Simulation summary

r2SCAN gives a (0001) slab of Al3 Ir1 (space group P6_3/mmc) (11.6 Å slab) a surface energy γ of 1.52 J/m^2. rev-vdW-DF2 gives a (11-20) slab of Al3 As5 B2 (space group R3m) (5.6 Å slab) (remark: doubtful: it includes the strain energy of another functional's geometry) a surface energy γ of 0.74 J/m^2. PBEsol predicts that a (100) slab of Pd1 Sn2 Sr1 Zn1 (space group P4/nmm) (4.5 Å slab) has a surface energy γ of 0.83 J/m^2. HSE06 predicts that a (100) slab of Co1 Ni1 Pd1 Pt1 (space group I-4m2) (3.8 Å slab) (remark: doubtful: it includes the strain energy of another functional's geometry) has a surface energy γ of 1.73 J/m^2. HSE06 gives a (11-20) slab of MgO (magnesium oxide) (space group P6_3mc) (8.1 Å slab) a surface energy γ of 1.42 J/m^2. Measurements on MgO (Fm-3m) find a surface energy of 1.2 J/m² (experimental). PBEsol predicts that a (010) slab of PtSn4-type IrSn4 (11.5 Å slab) has a surface energy γ of 0.69 J/m^2. r2SCAN+SOC gives the (10-11) surface of PtAu8Ag6 (space group R-3) (11.7 Å film) (remark: doubtful: it includes the strain energy of another functional's geometry) a surface energy γ of 0.99 J/m^2. MACE-MPA-0 (machine-learned potential) predicts that a (001) slab of Cu1 Mn1 Sr1 Te3 (space group P2_1/m) (9.0 Å slab) has a surface energy γ of 0.18 J/m^2. r2SCAN+rVV10 gives a (110) slab of Fe1 Pt1 Sc2 (space group P4/mmm) (9.0 Å slab) a surface energy γ of 1.59 J/m^2. r2SCAN+rVV10 predicts that a (010) slab of Ag6 Au2 Sb1 (space group Immm) (13.0 Å slab) has a surface energy γ of 1.20 J/m^2. r2SCAN predicts that a (11-20) slab of Al4 Cu1 Ni2 (space group R3m) (5.5 Å slab) has a surface energy γ of 1.49 J/m^2. PBEsol predicts that a (111) slab of fluorite-type uranium dinitride (9.0 Å slab) has a surface energy γ of 1.21 J/m^2.